{"formula": "wurtzite CdS", "sg": "No. 186", "case": "under 6 GPa", "lab value": "CdS (P63mc) at ambient pressure: hole mass 0.8 m_e (density-of-states)", "xc": "r2SCAN", "hole eff. mass (directional harmonic avg.) [mₑ]": 0.388}
{"formula": "cubic perovskite KTaO₃", "case": "under 5 GPa", "xc": "LAK", "remark": "doubtful", "hole eff. mass (directional harmonic avg.) [mₑ]": 1.476}
{"formula": "MgGeN₂", "sg": "No. 156", "case": "(0001) biaxial strain, ε = -1.5%", "xc": "PBE+D3", "remark": "doubtful: the gap is so narrow that the bands may be inverted", "hole eff. mass (directional harmonic avg.) [mₑ]": 0.389}
{"formula": "cubic Li₃Sb", "xc": "GLLB-SC", "hole eff. mass (directional harmonic avg.) [mₑ]": 0.313}
{"formula": "ZnTe", "sg": "F-43m", "case": "-1.5% biaxial strain in the (110) plane, other dimensions held", "lab value": "unstrained ZnTe (zincblende, F-43m): hole mass 0.65 m_e", "xc": "PBEsol", "hole eff. mass (directional harmonic avg.) [mₑ]": 0.192, "elastic strain energy [meV/atom]": 6.589}
{"formula": "NaPCO", "sg": "No. 160", "xc": "r2SCAN", "hole eff. mass (directional harmonic avg.) [mₑ]": 1.238}
{"formula": "GaYN₂", "sg": "No. 115", "xc": "PBE", "hole eff. mass (directional harmonic avg.) [mₑ]": 1.361}
{"formula": "Sc₂GaN₃", "sg": "No. 139", "xc": "LDA", "remark": "doubtful: the gap is so narrow that the bands may be inverted", "hole eff. mass (directional harmonic avg.) [mₑ]": 0.339}
{"formula": "rock-salt MgS", "sg": "Fm-3m", "case": "+1% biaxial strain in the (001) plane", "xc": "PBE+D3(BJ)", "remark": "doubtful", "hole eff. mass (directional harmonic avg.) [mₑ]": 0.504}
{"formula": "rhombohedral NaN₃", "case": "under 10 GPa", "xc": "LDA", "hole eff. mass (directional harmonic avg.) [mₑ]": 1.718}
{"formula": "cubic BAs", "sg": "F-43m", "case": "+3% biaxial strain in the (001) plane, other dimensions held", "xc": "PBE", "hole eff. mass (directional harmonic avg.) [mₑ]": 0.215, "elastic strain energy [meV/atom]": 23.17, "mean biaxial stress (tension positive) [GPa]": 8.754}
{"formula": "ZrPtGe", "sg": "No. 216", "xc": "PBEsol", "hole eff. mass (directional harmonic avg.) [mₑ]": 0.392, "Voigt–Reuss–Hill shear modulus [GPa]": 64.79, "VRH Young's modulus [GPa]": 170.9, "elastic modulus C11 [GPa]": 222.1, "elastic modulus C12 [GPa]": 125.2}
{"formula": "In₃GaN₄", "sg": "No. 166", "xc": "WC", "remark": "doubtful: the gap is so narrow that the bands may be inverted", "hole eff. mass (directional harmonic avg.) [mₑ]": 0.603}
{"formula": "Ca₂ZnN₂", "sg": "No. 139", "case": "biaxially strained by +1.6% in the (001) plane, cell otherwise fixed", "xc": "PBEsol", "hole eff. mass (directional harmonic avg.) [mₑ]": 0.772, "elastic strain energy [meV/atom]": 4.357, "mean biaxial stress (tension positive) [GPa]": 2.826}
{"formula": "B1 BaS", "case": "(111) biaxial strain, ε = -1.5%", "xc": "revPBE", "hole eff. mass (directional harmonic avg.) [mₑ]": 0.606, "elastic strain energy [meV/atom]": 3.392, "mean biaxial stress (tension positive) [GPa]": -1.070}
{"formula": "fluorite CdF₂", "sg": "No. 225", "xc": "WC", "hole eff. mass (directional harmonic avg.) [mₑ]": 2.696}
{"formula": "PbTiO₃", "sg": "No. 99", "case": "under 4 GPa", "xc": "PBE", "hole eff. mass (directional harmonic avg.) [mₑ]": 0.486}
{"formula": "3C-SiC", "case": "(110) biaxial strain, ε = +1%", "lab value": "unstrained SiC (3C, F-43m): hole mass 0.45 m_e", "xc": "LDA", "hole eff. mass (directional harmonic avg.) [mₑ]": 0.505}
{"formula": "wurtzite SiGe", "case": "biaxially strained by -2.4% in the (0001) plane, cell otherwise fixed", "xc": "PBEsol", "remark": "doubtful: the gap is so narrow that the bands may be inverted", "hole eff. mass (directional harmonic avg.) [mₑ]": 0.192}
{"formula": "CaPb2P2", "sg": "P-3m1", "xc": "r2SCAN", "remark": "doubtful: the gap is so narrow that the bands may be inverted", "hole eff. mass (directional harmonic avg.) [mₑ]": 0.195}
{"formula": "NaNCO", "sg": "No. 160", "xc": "WC", "hole eff. mass (directional harmonic avg.) [mₑ]": 2.525}
{"formula": "CaZnSbF", "sg": "P4/nmm", "xc": "LDA", "remark": "doubtful: the gap is so narrow that the bands may be inverted", "hole eff. mass (directional harmonic avg.) [mₑ]": 0.380}
{"formula": "calcite CaCO₃", "sg": "No. 167", "case": "uniaxial strain ∥ [0001]: +1.5%", "xc": "LDA", "hole eff. mass (directional harmonic avg.) [mₑ]": 2.311}
{"formula": "ZrGeO₄", "sg": "No. 88", "xc": "PBEsol", "remark": "doubtful", "hole eff. mass (directional harmonic avg.) [mₑ]": 1.429}